Computed values

## In3P2As [I-4m2]
DFT-PBEsol results
theoretical smallest direct gap: 0.206 eV

## Ti2PdAg [P4/mmm]
r2SCAN+SOC results
volume: 16.0 Å³ per atom

## InCu2BSe4 [I-4]
PET-OMAD-S (machine-learned potential) results
formation energy: -0.25 eV per atom

## SrRuCdH6 (strontium ruthenium cadmium hydride) [R3m]
hybrid DFT (HSE06) results
theoretical band gap: 3.67 eV

## ZnPb3Se2Te2 [R-3m]
PET-OMAD-S (machine-learned potential) results
formation energy: -0.37 eV per atom

## Pd2La2GeAs [P-6m2], external pressure of 1 GPa
rev-vdW-DF2 results
volume: 22.8 Å³ per atom

## RbCsTeF6 [P3]
DFT (r2SCAN) results
lowest optical phonon at the zone centre (negative if imaginary): 42.98 cm⁻¹

## Ti2CuGe (titanium copper germanide) [P4/mmm], lattice fixed to that of Ti2CuSn
r2SCAN+SOC results
theoretical band gap: 0.00 eV